1. bare Mo(110) versus amorphous Si3N4 with 4.3 NH2 and 4.3 NH per nm², initial uptake of MoCl5 after the inhibitor butanoic acid (100 Pa; a layer with a one-molecule gap in each cell wherever it stays), precursor at 10 Pa: transition-state theory on rev-vdW-DF2//r2SCAN+rVV10 (no better than guessing on published processes) (remark: this method missed its lab check on sticking probabilities; first steps on ideal surfaces, not a film's selectivity; one patch of a glass that a learned potential made; the slab has a lower form; this approach missed its lab check on selectivity; uptake on Si3N4 is rough) log10(R_Mo(110)/R_Si3N4) for uptake at 250 °C 11.2